| Compound | Space group | System | Theory | Remark | E_surf [J/m2] |
|---|---|---|---|---|---|
| Cs2HgSn(110) slab | I-4c2 | - | r2SCAN meta-GGA | perhaps lowered by a distortion | 0.14 |
| RbPaN2(10-17) slab | R-3m | - | r2SCAN meta-GGA | - | 0.67 |
| monoclinic arsenic triselenide(010) slab | P21/c | - | r2SCAN+D4 | - | 0.15 |
| Mo3Fe(210) slab | Pm-3n | - | DFT (PBEsol) | - | 3.22 |
| scheelite scandium vanadate(114) slab | - | - | r2SCAN meta-GGA | - | 0.93 |
| TiMnH(201) slab | Pmma | - | r2SCAN meta-GGA | - | 1.75 |
| PbNiO3 (lead nickelate) | Fd-3m | (111)-oriented surface | r2SCAN meta-GGA | perhaps lowered by a distortion | 0.45 |
| YPd4Ga3(11-23) slab | R3 | - | r2SCAN meta-GGA | - | 1.14 |
| Ni6Si2B | P-62m | (11-21) surface, no spin | r2SCAN meta-GGA | - | 2.09 |
| Ni12Ga7GeAs4(001) slab | P1 | no spin | r2SCAN meta-GGA | - | 1.35 |
| Re3Co(100) slab | Pm-3n | no spin | DFT (PBEsol) | - | 3.43 |
| VCo(211) slab | Pm-3m | - | r2SCAN+rVV10 | - | 3.32 |
| As2TeSeS | P21/m | (101) surface | r2SCAN+rVV10 | - | 0.13 |
| Rh5BeAl4 | P4/mmm | (103) surface | r2SCAN meta-GGA | - | 2.41 |
| V6SiC3(10-3) slab | P21/m | - | r2SCAN meta-GGA | - | 2.39 |
| Y3VPd12(111) slab | Im-3m | - | r2SCAN meta-GGA | - | 1.51 |
| Be4BO4N(010) slab | Cmc21 | - | r2SCAN meta-GGA | - | 0.97 |
| HfTaOs4Al2(100) slab | P4/mmm | - | r2SCAN meta-GGA | - | 2.84 |
| Nb15Al3Sn2 | P42/m | (210) surface | r2SCAN meta-GGA | - | 2.19 |
| ZnZrN2(210) slab | Pna21 | - | r2SCAN meta-GGA | may be polar | 1.72 |
| LiMgH3 | R3c | (10-17) surface | r2SCAN meta-GGA | - | 0.74 |
| MnFe8(101) slab | I4/mmm | - | r2SCAN meta-GGA | - | 2.38 |
| Na2Ni3Cl8 | R-3m | (20-25) surface | r2SCAN+U | - | 0.28 |
| BaMnO2 | Imma | (010) surface | r2SCAN meta-GGA | - | 0.76 |